First-principles data

crystal; case; theory; remark; result
bare Rh(111) surface; "band of the symmetric Rh-Al stretch of Al bonded to two C and three Rh (mixed with the motion of the slab's own bonds; one mode per cell) at the reacting site before the step Cl* + AlMe2* → AlMe2Cl (earlier: AlMe2Cl monomer dissociates at its bond to Cl), computational cell 1.0 nm² in area"; rev-vdW-DF2; not checked against measurements; infrared intensity (per cell, field normal to the surface) 3.2 km/mol
Ru(0001) with a (2×2) O adlayer at quarter-monolayer coverage in hcp hollows; "band of the C-C stretch of CH3 bonded to C (mixed with the skeletal bend at C bonded to three C and Pt; skeletal bend at Pt bonded to seven C and two Ru; one mode per cell) at the reacting site after the step Pt(MeCp)Me3 → Pt(MeCp)Me2* + Me*, computational cell 1.0 nm² in area"; rev-vdW-DF2; "not checked against measurements; the product may have lower forms"; infrared intensity (per cell, field normal to the surface) 0.2 km/mol
SiO2(101) (α-cristobalite, 4.9 single silanols/nm²); "band of the bend of OH bonded to Si (the higher in wavenumber of 2 such; one mode per cell) at the reacting site after the step O-H* + Hf(OiPr)4 → O-Hf(OiPr)3* + iPrOH, computational cell 1.6 nm² in area"; DFT (PBEsol); "not checked against measurements; another conformer than in r2SCAN+rVV10; the product may have lower forms"; infrared intensity (per cell, field normal to the surface) 2.3 km/mol
amorphous InGaZnO4 with 6.9 OH/nm²; "band of the bend of OH bonded to Ga and In (the 2nd highest in wavenumber of 4 such; one mode per cell) at the reacting site before the step O-H* + O-WF5* → (O)2WF4* + HF (earlier: WF6 binds at O-H and loses F as HF), computational cell 1.2 nm² in area"; DFT (PBEsol); "not checked against measurements; one small patch, and a learned potential made the glass"; infrared intensity (per cell, field normal to the surface) 1.5 km/mol
bare silicon (001) surface with a 2×1 reconstruction; "band of the scissor of GeH2 bonded to Ge (mixed with the scissor of GeH2 bonded to two Ge; one mode per cell) at the reacting site after the step Ge2H6(g) → Ge2H5* + H* (at neighbouring atoms of two dimers in one row (bare Si and bare Ge)), computational cell 2.4 nm² in area"; DFT (PBEsol); "not checked against measurements; the product may have lower forms"; infrared intensity (per cell, field normal to the surface) 0.3 km/mol
bare Ir(111) surface; band of the symmetric B-F stretch of F bonded to B (one mode per cell) at the reacting site before the step F* + BF2* → BF3 (earlier: BF3 dissociates at its bond to F), computational cell 1.0 nm² in area; rev-vdW-DF2; not checked against measurements; infrared intensity (per cell, field normal to the surface) 160 km/mol
pristine AlN(10-10); "band of the C-H stretch of CH3 bonded to N (the 3rd highest in wavenumber of 6 such; one mode per cell) at the reacting site after the step Hf(NMe2)4 → Hf(NMe2)3* + NMe2*, computational cell 0.9 nm² in area"; DFT (PBEsol); "not checked against measurements; the product may have lower forms"; infrared intensity (per cell, field normal to the surface) 0.6 km/mol
bare Cu(111) surface; band of the symmetric Mo-Cl stretch of Cl bonded to Cu and Mo (one mode per cell) at the reacting site after the step MoO2Cl2 → MoOCl2* + O*, computational cell 0.9 nm² in area; DFT (PBEsol); "not checked against measurements; the product may have lower forms"; infrared intensity (per cell, field normal to the surface) 4.4 km/mol
β-Si3N4(0001) surface terminated with 6.0 OH and 6.0 NH per nm²; "band of the bend of OH bonded to Si (mixed with the antisymmetric Si-N stretch of NH bonded to two Si; Si-O stretch of OH bonded to Si; 9 modes per cell), computational cell 1.5 nm² in area"; DFT (PBEsol); "not checked against measurements; rough, from few k-points"; infrared intensity (per cell, summed over both in-plane directions) 530 km/mol
bare Mo(110); "band of the rock of CH3 bonded to Mo and Si (the 2nd highest in wavenumber of 3 such; 2 modes per cell) at the reacting site after the step SiHMe3 → SiMe3* + H*, 1.1 nm² cell"; DFT (PBEsol); "not checked against measurements; the product may have lower forms"; infrared intensity (per cell, field normal to the surface) 0.4 km/mol
(001) facet of monoclinic HfO2 hydroxylated to 7.6 bridging OH sites per nm²; "band of the bend of OH bonded to two Hf (mixed with the symmetric Hf-O stretch of O bonded to two Hf; the 5th highest in wavenumber of 5 such; one mode per cell) at the reacting site after the step O-H* + (O)2HfCl2* → (O)3HfCl* + HCl (earlier: HfCl4 binds at O-H and loses Cl as HCl, then the grafted group loses Cl as HCl to another O-H; one surface proton had also moved), computational cell 1.1 nm² in area"; r²SCAN+rVV10; "not checked against measurements; the product may have lower forms; less sure, as it couples to atoms that were held"; infrared intensity (per cell, field normal to the surface) 47 km/mol
Ge(100)-(2×1):H,SH (one of each per dimer, SH at the same end of every dimer in a row); band of the symmetric C-H stretch of CH3 bonded to N (6 modes per cell) at the reacting site after the step S-H* + Hf(NMe2)4 → S-Hf(NMe2)3* + HNMe2, computational cell 1.3 nm² in area; DFT (PBEsol); "not checked against measurements; the product may have lower forms"; infrared intensity (per cell, field normal to the surface) 76 km/mol
hydroxylated α-Al2O3(0001), with 15.3 bridging OH per nm²; band of the antisymmetric deformation of CH3 bonded to Al (10 modes per cell) at the reacting site after the step O-SiMe3* + Al2Me6 → O-Al2Me5* + SiMe4 (earlier: SiMe3(NMe2) binds at O-H and loses NMe2 as HNMe2), 1.4 nm² cell; r²SCAN+rVV10; "not checked against measurements; the product may have lower forms"; infrared intensity (per cell, field normal to the surface) 7.4 km/mol
bare m-ZrO2(-111); band of the Hf-Cl stretch of Cl bonded to Hf (one mode per cell) at the reacting site before the step HfCl3* → HfCl2* + Cl* (earlier: HfCl4 dissociates at its bond to Cl), computational cell 1.3 nm² in area; r²SCAN+rVV10; not checked against measurements; infrared intensity (per cell, field normal to the surface) 28 km/mol